- O vacancy near the interface of monoclinic HfO2(001) on amorphous SiO2, d = 0.2 Å from interface 1 into m-HfO2: TASK (remark: one site in one model; one charge is only metastable; the defect moves or rebonds away from this site; the same calculation in HSE06 missed its lab check) transition level above valence band of monoclinic HfO2 (+2/+1) 6.78 eV